Calculated properties

MEAM (force field) gives the MnFe2Ni2 (110) surface [No. 123] (3.5-Å-thick slab) a surface energy of 1.96 J/m2.
HSE gives the Hf5Fe4Zn (110) surface [No. 123] (6.6-Å-thick slab) a calculated band gap of 0.00 eV.
GGA-PBEsol gives a Se atom occupying a Cu lattice site in stannite-type Cu2HgGeS4 (1 out of 8) (remark: doubtful) a substitution energy of 2.30 eV.
HSE gives Mo substituting for Al in ScAlO3 perovskite [Pnma] (1 in 8) a substitution energy of 4.72 eV.
r²SCAN predicts that Hg substituting for Al (next to 1 As and 3 Sb) in InAl3AsSb3 [Pm] (1 in 12) has a lattice constant a of 7.567 Å, a lattice constant b of 4.326 Å, a lattice constant c of 7.600 Å, a mean distance from the doped site to its 4 nearest neighbours of 2.758 Å and a change in volume per atom of 0.751 %.
rev-vdW-DF2 predicts that Y5Pd4In [P4/mmm] has a calculated band gap of 0.00 eV.
r2SCAN+rVV10 predicts that the (110) surface of Ta3Ni2 [I4/mmm] (4.5 Å film) has a surface energy of 2.78 J/m2.
GGA-PBEsol gives Sc16SeS [P-62m] a formation energy of -0.40 eV/atom.